Formula & Symmetry & System & Method & Result \\
\hline
SrLiP & P6₃/mmc, No. 194 & - & SCAN+rVV10 & cell volume per atom 21.9 Å3/atom \\
Ag2CaSiS4 & Pmn21 & +3% biaxial strain in the (001) plane, other dimensions held & r²SCAN & strong optical absorption onset E_onset at 10 μm⁻¹ 3.461 eV; reflectance at 589 nm 18.09 %; n(589 nm) 2.480; 589 nm extinction coefficient 0.000; n(193 nm) 2.044; 193 nm extinction coefficient 1.319 \\